compound; space group; case; functional; remark; surface formation energy [J m⁻²]
Ta6C5; C2/m; (10-1) surface plane; r²SCAN; -; 2.03
Ir2RuPdTe8; P-1; (01-1) surface plane; r2SCAN+rVV10; -; 0.83
Ti3ZnN2; P6_3/mmc; (20-23) surface plane; r²SCAN; -; 1.98
Al2Sr3N4; Pnna; (111) surface plane; r²SCAN; -; 1.11
Ta2Co3Si; P63/mmc; (0001) surface; r²SCAN; -; 2.74
PbCd15Ge8Si8P32; P2; (011) surface plane; r²SCAN; -; 0.72
chalcopyrite MgGeSb2; -; (114) surface plane; r2SCAN+rVV10; -; 0.65
Cu2NaO4; I4_1/a; (101) surface plane; r2SCAN+U+rVV10; -; 0.63
Pb11GdSbTe17; P1; (100) surface; r2SCAN+rVV10; may be polar; 0.40
Hf2VSi2; P4/mbm; (210) surface; r²SCAN; -; 2.36
InCuTeS; I2_12_12_1; (102) surface plane; r2SCAN+rVV10; -; 0.51
Be2ZnO3; I-4m2; (100) surface plane; r²SCAN; -; 1.29
(NH4)2C4O4; C2/m; (111) surface plane; r2SCAN+rVV10; -; 0.21
TlPd2O4; I41/a; (110) surface; r²SCAN; -; 1.29
Sn2GaPt3Hf3; Imm2; (031) surface plane; r²SCAN; -; 1.70
Cr3N4; P-6m2; (10-10) surface plane; r²SCAN; -; 1.99
Rh2TlO4; Fd-3m; (311) surface plane; r²SCAN; -; 1.05
Ga2CuIr; P4/mmm; (112) surface plane; r²SCAN; -; 0.91
Re2MgN4; P-3m1; (0001) surface plane; r²SCAN; -; 0.09
Zr4HgN3; P6_3/mmc; (10-12) surface plane; r²SCAN; -; 1.83
CaHf15O31; P1; (1-31) surface; r²SCAN; -; 1.39
Zr2Nb2Mn3Fe3Si2; P-6m2; (11-21) surface; r²SCAN; -; 2.28
AgNb3; Pm-3n; (110) surface plane; r²SCAN; -; 2.27
Tl2Se3; R-3m; (10-10) surface plane; r2SCAN+rVV10; perhaps lowered by a distortion; 0.40